Simulation summary

Mg2HgZnTe4 (No. 115), Cd incorporated on the Zn sublattice, 1 in 4 / PBEsol / substitutional energy: -0.08 eV